First-principles data

## AlCpCl2 adsorbed on Al/Sc-terminated Al3Sc(111)
rev-vdW-DF2 results
remark: some starts fell apart, so it may be short-lived
longest Al-Cl bond length within the adsorbate: 2.35 Å

## Al(N(CH3)2)Cl2 adsorbate on a γ-TiAl(110) slab with a terminating Al layer
rev-vdW-DF2 results
longest Al-Cl bond length within the adsorbate: 2.38 Å